DFT results

| crystal | space group | case | method | remark | result |
|---|---|---|---|---|---|
| AuCuCs<sub>2</sub>I<sub>6</sub> | I4/mmm | - | HLE16 | - | calculated largest energy gap near the Fermi level 2.131 eV; calculated energy separation between the highest filled and lowest empty states 0.691 eV |
| ZnNi<sub>2</sub>Y | Pmma | Pd incorporated on the Ni sublattice (11-fold site), 12.5% Pd-doped | r2SCAN | - | length of lattice vector a 4.962 Å; lattice parameter b 3.990 Å; unit cell dimension c 6.586 Å; average distance from the dopant site to its 11 nearest neighbors 2.683 Å; ΔV/V (per-atom volumes) 2.510 % |
| Co6BPb2 | Fm-3m | - | PBEsol | - | magnetic moment 0.3 μB/atom |
| Cu<sub>4</sub>IrNb | F-43m | Zn incorporated on the Cu sublattice, 1 out of 16 | r²SCAN+rVV10 | - | electronic DOS in a window of about ±0.4 eV centered on the Fermi energy 0.365 states/eV per atom |
| VScB<sub>4</sub> | - | (11-20) thin film, with a thickness of about 8 Å | r2SCAN | - | electronic DOS in a window of about ±0.2 eV centered on the Fermi energy 0.319 states/eV per atom |
| double perovskite CoSr<sub>2</sub>TeO<sub>6</sub> | - | Sb incorporated on the Co sublattice, 1 out of 4 | r²SCAN+rVV10 | - | calculated largest energy gap near the Fermi level 0.560 eV; calculated energy separation between the highest filled and lowest empty states 0.000 eV |
| AlPt<sub>3</sub>Ca<sub>2</sub>Ge<sub>4</sub> | P-4m2 | neutral Pt vacancy (4-fold site), pure-element reservoirs, 30-atom supercell | PBEsol | - | formation energy 2.0 eV |
| CdZn<sub>8</sub>Se<sub>9</sub> | Cm | small pair separation | HSE06 | - | length of lattice vector a 7.036 Å; lattice parameter b 12.19 Å; unit cell dimension c 20.10 Å; minimum distance between the two cadmium atoms 4.062 Å |
| Co2HfSi2 | I4/mmm | Fe substituting for Si, 1 in 10 | r2SCAN | - | length of lattice vector a 3.699 Å; unit cell dimension c 9.555 Å; average distance from the dopant site to its 5 nearest neighbors 2.257 Å; ΔV/V (per-atom volumes) 0.032 % |
| SnGa<sub>2</sub>Co<sub>3</sub>Ge | C2/c | - | PBEsol | doubtful: it relaxed to a cell whose proportions differ from the given one's by over 8% | mean atomic volume 14 Å^3/atom |
| Pd3In2Sb | Cmcm | - | r2SCAN | - | length of lattice vector a 12.18 Å; lattice parameter b 7.116 Å; unit cell dimension c 5.599 Å; crystallographic density D<sub>x</sub> 9.177 g cm⁻³; nearest-neighbor distance averaged over all atoms 2.713 Å; shortest nearest-neighbor distance 2.676 Å |
| β-As2Te3 | R-3m | sheet, 1 layer | PET-MAD-S 1.6+D3(BJ) (machine-learned potential) | - | energy of cleavage 0.4 J m-2 |
| SnHfGe<sub>2</sub>O<sub>8</sub>(100) surface | Cmmm | d<sub>slab</sub> = 9.7 Å | HISS+SOC | doubtful: it includes the strain energy of another functional's geometry | surface energy per unit area 1.4 J m-2 |
| BaLaCuS3 | Pnma | Cl substituting for S (site 1 of 3), 1 in 24 | HSE06 | - | calculated largest energy gap near the Fermi level 1.868 eV; calculated energy separation between the highest filled and lowest empty states 0.000 eV |
| CmPd<sub>3</sub> | Pm-3m | neutral Pd vacancy, 32-atom simulation cell | PBEsol | - | average outward relaxation of the first-neighbor shell around the defect -0.018 Å; greatest distance moved by any host atom 0.074 Å |
| CuCsF<sub>3</sub> | I4/mcm | neutral F vacancy (6-fold site), 30-atom simulation cell | mTASK | - | electronic DOS in a window of about ±0.4 eV centered on the Fermi energy 0.240 states/eV per atom |
| Al<sub>3</sub>Ga<sub>3</sub>In<sub>2</sub>P<sub>8</sub> | Pm | Ge incorporated on the In sublattice (site 1 of 2), 1 out of 4 | r²SCAN+SOC | - | calculated largest energy gap near the Fermi level 0.939 eV; calculated energy separation between the highest filled and lowest empty states 0.000 eV |
| BiSc<sub>5</sub>Te<sub>4</sub> | Immm | neutral N interstitial, pure-element reservoirs, 30-atom supercell | r²SCAN+SOC | doubtful: it includes the strain energy of another functional's geometry | formation energy -1.9 eV |
| Rb2LiRhBr6 | P-3m1 | (10-10) surface, 18.9 Å film | PBEsol | - | IP 5.1 eV |
| KIBr2 | R-3m | neutral K vacancy, 28-atom cell, from the pure elements | r²SCAN+D3(BJ) | - | formation energy 4.5 eV |
| Al<sub>5</sub>AsTe<sub>3</sub>Se | Imm2 | - | PET-OMAD-S (machine-learned potential) | - | incompressibility 58 GPa |
| In<sub>2</sub>Al<sub>2</sub>GaBP<sub>6</sub> | Cm | - | PBEsol+D3(BJ) | - | calculated E<sub>gap</sub> 0.7 eV |
| La<sub>2</sub>GeI<sub>2</sub> | P-3m1 | 2D sheet, 3 monolayers | r²SCAN+rVV10 | - | IP 5.1 eV |
| Pd<sub>9</sub>TaMg<sub>2</sub> | P4/mmm | In incorporated on the Mg sublattice, 1 out of 8 | HSE06 | - | substitution energy E<sub>sub</sub> -0.2 eV |